According to RPBE//rev-vdW-DF2, an adlayer of NO on the Si-terminated (111) surface of CoSi2 (in-plane cell area 1.12 nm²) (remark: not checked against measurements; the surface itself rearranges; lies above a mixture of thinner and denser layers in rev-vdW-DF2) has an average adsorption energy per adsorbate at a coverage of 3.6 nm⁻² (negative if bound) of -1.21 eV and an average adsorption energy per adsorbate at a coverage of 5.4 nm⁻² (negative if bound) of -1.17 eV.

At the ωB97M-V//r²SCAN+rVV10 level, Co(CO)3(NO) adsorbed on α-quartz SiO2(0001) with 9.7 geminal silanols per nm² (coverage 0.70 per nm², intact) (remark: the same calculation in r2SCAN+rVV10 missed its lab check) shows an electronic adsorption energy ΔE_ads, exothermic negative of -0.50 eV.

At the r2SCAN level, Sn at the Σ9 (221)[1-10] symmetric tilt grain boundary in bcc Mo (one solute atom per 0.89 nm²) (remark: only its sign was checked against measurements) shows a Rice-Wang embrittlement energy per solute atom, signed negative for embrittlers and positive for cohesion enhancers, solute at its lowest-energy site on either fracture surface of -1.69 eV and a change in ideal work of separation per area, solute in its most stable free-surface site on either side of -0.30 J/m2.

According to transition-state theory on rev-vdW-DF2 with r²SCAN+rVV10's prefactor, a single Ru adatom on TiN(111) with 1 ML of F occupying the sites of the next N layer (remark: the same calculation in r2SCAN+rVV10 missed its lab check on barriers; an idealized termination) has a hop frequency per pathway in the easiest direction at 25 °C of 1.9e-06 s⁻¹, a hop frequency per pathway in the easiest direction at 100 °C of 0.0099 s⁻¹, a hop frequency per pathway in the easiest direction at 250 °C of 170 s⁻¹ and a hop frequency per pathway in the easiest direction at 400 °C of 37000 s⁻¹.